Simulation summary

Ga₀.₉Hf₀.₁O₁.₅₅ on top of Ge₇Sn | r²SCAN with hybrid band edges (remark: a learned potential made the glass; this method failed its lab check) | CBO (insulator relative to the semiconductor): 0.697 eV | VBO (barrier for holes): 4.155 eV
body-centered tetragonal Pa (110) on a hexagonal LaZn₅ (0001) substrate | r²SCAN+rVV10 | separation work: 3.27 J/m^2 | shortest distance across the interface: 3.04 Å | Φ(film) − Φ(substrate): -0.97 eV
tetragonal AgGaS₂ (103) grown on tetragonal AgAlS₂ (103), coincidence cell 4 | r²SCAN+rVV10 with dielectric-dependent hybrid r²SCAN band edges (remark: not checked against measurements) | hole barrier from the film into the substrate: 0.41 eV | electron barrier from the substrate into the film: -0.74 eV
Si₃N₄ on a Si (111) substrate, slab 3 of 3 | r²SCAN+rVV10 (remark: an idealized interface; not checked against measurements) | inverse interface capacitance 1/Ci (ions frozen): 1.8 m²/F | ΔEOT in the optical (ion-clamped) limit: 0.6 Å